{"compound": "amorphous InGaZnO4 (cooled at 3 K/ps)", "system": "O atom (neighbours Ga at 1.77 Å (which has 4 O), In at 2.01 Å (5 O)), defect-free, quenched sample 7, 1 eV broadening, energy scale calibrated to ZnO's measured peak", "method": "r2SCAN with a full core hole", "remark": "such values missed their lab check; a learned potential made the glass", "onset of the O K-edge absorption (where the cross-section reaches 0.25 Mb) [eV]": 530.75, "centroid of the O K-edge absorption (over 528 to 548 eV) [eV]": 538.30, "peak energy of the O K-edge absorption (1st of 2 peaks) [eV]": 533.3, "peak energy of the O K-edge absorption (2nd of 2 peaks) [eV]": 538.5}
{"compound": "the reaction Rh(PF3)* → Rh* + PF3* on Rh(100)", "method": "RPBE//rev-vdW-DF2", "remark": "a ligand is bound by another atom than usual; the saddle is mainly another motion than the bond's breaking", "activation barrier from the adsorbed reactant [eV]": 0.02}
{"compound": "α-quartz SiO2", "space_group": "P3221", "system": "Sn on Si's site next to Sn on Si's site, charge -1, spin 1/2, about C1 symmetry, nucleus: O with 1 Si at 1.60 Å and 1 Sn at 1.97 Å, 3.86 Å from the atom with the most spin", "method": "hybrid DFT (HSE06)", "remark": "a lower, rearranged state exists", "principal ¹⁷O hyperfine value (smallest in size) [MHz]": -60.7, "principal ¹⁷O hyperfine value (middle in size) [MHz]": -60.7, "principal ¹⁷O hyperfine value (largest in size) [MHz]": -105, "core-polarization part of the isotropic ¹⁷O hyperfine coupling [MHz]": 11.1}
{"compound": "gas-phase abstraction by NH2 from Rh(N,N'-dimethylacetamidinate)(CO)2, giving Rh(CH3NC(CH3)NCH2)(CO)2 + NH3", "system": "Me-amd: N,N'-dimethylacetamidinate", "method": "ωB97X-D3(BJ)", "reaction entropy at 298 K and 1 bar [J/(mol K)]": -8.7, "zero-point contribution to the reaction enthalpy [kJ/mol]": 7.4}
{"compound": "pristine copper (111) substrate", "system": "Al atom (in CH3Al; bonded to C, and to 3 Cu of the surface) of the adsorbed product of the step AlMe2* → AlMe* + Me* (earlier: AlMe3 monomer dissociates at its bond to Me), θ = 1.14 nm⁻²", "method": "RPBE ΔSCF on r2SCAN+rVV10 geometries", "remark": "its lab check passed, but had no case like this; its calibration, in a metal, may not carry over; the product may have lower forms", "core-level Al 2p3/2 binding energy (from the Fermi level, calibrated to one measured line) [eV]": 72.73}
{"compound": "hydroxylated monoclinic ZrO2(-111) surface (4.5 bridging OH/nm²)", "system": "surface Zr atom (bonded to 6 O, and to S of the adsorbate; 1.6 Å below the adsorbate-free surface's top heavy atom) beside intact adsorbed PhSH, θ = 0.75 nm⁻²", "method": "r2SCAN on r2SCAN+rVV10 geometries", "remark": "at best metastable, as a reacted form is lower", "Bader charge of Zr (ground state) [e]": 2.61, "Bader charge of Zr (with the core hole, counting its charge) [e]": 2.66}
{"compound": "amorphous mixed oxide of indium, gallium and zinc in the atomic proportions 4:1:1", "system": "In atom (bonded to 5 O; 3.44 Å from the defect) at interstitial H (charge +1; as a hydroxyl; nearest metals In at 2.5 Å, In at 2.5 Å, In at 2.8 Å, In at 3.0 Å and In at 3.3 Å)", "method": "HSE06 on r2SCAN geometries", "remark": "such values missed their lab check, which had only other elements; a learned potential made the glass", "quadrupole coupling C_Q of ¹¹⁵In [MHz]": 250}
{"compound": "Sc(N(CH3)2)3 adsorbed on Al/Sc-terminated Al3Sc(111) precovered with 5.4 C2H5 per nm²", "system": "surface cell area 2.03 nm²", "method": "r2SCAN+rVV10//rev-vdW-DF2", "remark": "the same calculation in rev-vdW-DF2 missed its lab check on clean surfaces", "adsorption energy (negative if bound) [eV]": -1.03}